{"compound": "clinosafflorite (As2Co)", "method": "r2SCAN+rVV10", "electrons' distance to the next band at their edge [eV]": 1.06, "holes' least distance to the next band, among the states near their edge [eV]": 0.45, "hole mass in the lightest direction [mₑ]": 0.36, "hole mass in the heaviest direction [mₑ]": 1.04, "distance from the holes' edge to the other spin's [eV]": 0.00, "holes' distance to the next band at their edge [eV]": 0.92}
{"compound": "CsS2Tb", "space_group": "P63/mmc, hexagonal", "method": "r²SCAN", "electrons' distance to the next band at their edge [eV]": 0.58, "holes' least distance to the next band, among the states near their edge [eV]": 0.00, "hole mass in the lightest direction [mₑ]": 0.89, "hole mass in the heaviest direction [mₑ]": 10.71, "distance from the holes' edge to the other spin's [eV]": 0.00, "holes' distance to the next band at their edge [eV]": 0.00}
{"compound": "GaO3Si", "space_group": "P21, monoclinic", "method": "r2SCAN+rVV10", "electrons' distance to the next band at their edge [eV]": 0.49, "holes' least distance to the next band, among the states near their edge [eV]": 0.22, "hole mass in the lightest direction [mₑ]": 2.34, "hole mass in the heaviest direction [mₑ]": 13.86, "distance from the holes' edge to the other spin's [eV]": 0.00, "holes' distance to the next band at their edge [eV]": 0.35}
{"compound": "Ca2SnO4", "space_group": "Pbam", "method": "r2SCAN+rVV10", "electrons' distance to the next band at their edge [eV]": 1.59, "holes' least distance to the next band, among the states near their edge [eV]": 0.00, "hole mass in the lightest direction [mₑ]": 1.99, "hole mass in the heaviest direction [mₑ]": 3.98, "distance from the holes' edge to the other spin's [eV]": 0.00, "holes' distance to the next band at their edge [eV]": 0.04}
{"compound": "O5SiSr3", "space_group": "I4/mcm, tetragonal", "method": "r²SCAN", "electrons' distance to the next band at their edge [eV]": 0.86, "holes' least distance to the next band, among the states near their edge [eV]": 0.00, "hole mass in the lightest direction [mₑ]": 1.31, "hole mass in the heaviest direction [mₑ]": 14.88, "distance from the holes' edge to the other spin's [eV]": 0.00, "holes' distance to the next band at their edge [eV]": 0.12}